Computed values

Calculations on a Ge vacancy near the interface of HfO2/SiO2 on Si0.5Ge0.5(001) strained in-plane to Si (1.7 Å into the Si0.5Ge0.5 from interface 1, the upper (001) face of Si0.5Ge0.5 against SiO2, at a site bonded to 4 Si, Fermi level at the VBM of Si0.5Ge0.5, against Ge) with HSE06 (remark: one site in one model; the defect moves or rebonds away from this site; not converged with the cell's size; not checked against measurements) yield a formation energy (charge +1) of 3.56 eV. Calculations on an O atom (bonded to 3 In and 1 Ga; 2.72 Å from the defect) at an O vacancy holding two H (charge +2; as one H on metal and a hydroxyl; the missing O was bonded to 3 Ga; nearest metals Ga at 1.9 Å, Ga at 2.0 Å, Ga at 2.4 Å, In at 3.3 Å and Ga at 3.3 Å) in indium gallium oxide (amorphous, 1 In per 1 Ga) with HSE06 on r²SCAN geometries (remark: such values missed their lab check; a learned potential made the glass) yield a quadrupole coupling C_Q of ¹⁷O of -1.73 MHz. Calculations on Re impurity in Zr in P63/mmc with optB86b-vdW on r²SCAN geometries (remark: the same calculation in r2SCAN missed its lab check on differences between solutes) yield an equilibrium activation energy of diffusion by vacancies, from its most stable site of 2.90 eV. Calculations on a short-circuited Ru(0001)/ZrO2(111)/Ru(0001) capacitor with a polar Pca2_1 film (6 cation planes thick, hcp Ru strained to fit the film, abrupt single-domain model, polarization counted from cubic fluorite, with 1/2 O removed for each outermost cation at its top interface, polarized away from the top interface) with TASK on r²SCAN+rVV10 geometries (remark: not checked against measurements) yield a shift of the top interface's electron barrier from the stoichiometric interface's of -0.21 eV. Calculations on W on Hf's site in HfZrO4 in Pc (polar orthorhombic phase, Hf and Zr in alternate (001) planes, charge -1, spin 3/2, about C1 symmetry, nucleus: Hf with 7 O at 2.04 to 2.24 Å, 3.42 Å from the atom with the most spin) with HSE06 (remark: hardly checked against measurements for such a metal; the isotropic part lacks core polarization) yield an isotropic ¹⁷⁷Hf hyperfine coupling a of 4.26 MHz and an axial ¹⁷⁷Hf hyperfine coupling b (A∥ = a + 2b) of 0.19 MHz. With r²SCAN ΔSCF on r²SCAN+rVV10 geometries, we obtain for a C atom (bonded to 3 H and In; one of 3 alike) of intact adsorbed InMe3 on clean (101) face of TiO2 in the anatase structure (coverage 0.86 per nm²) (remark: its lab check passed, but had no case like this) a core-level C 1s binding energy (from the vacuum level of the adsorbate-free surface, calibrated to one measured line) of 288.32 eV. Calculations on a Si dangling bond (backed by three O) with added Cl near the interface of SiO2 on Si0.5Ge0.5(001) strained to Si (3.2 Å into the amorphous SiO2 from interface 2) with HISS (remark: one site in one model; the site was built around H, so may be tight; a lower structure may be missing; not checked against measurements) yield a passivation reaction energy (negative if exothermic) exchanging atoms with Cl2 molecules (Fermi level at mid-gap of Si0.5Ge0.5) of -3.75 eV and a passivation reaction energy (negative if exothermic) from HCl, releasing 1/2 H2 (Fermi level at mid-gap of Si0.5Ge0.5) of -2.73 eV. With transition-state theory on r²SCAN+rVV10, we obtain for one N2 molecule in Si30B8O72 model of borosilicate glass with four B for every 15 Si (remark: not checked against measurements; the glass is a bond-switching model; may hold only below about 10^5 Pa; uncertain by an order of magnitude or more; a real film may be far more permeable) a log10 of the permeability in mol/(m s Pa) (dilute gas, 25 °C, median over 5 cells) of -27.3.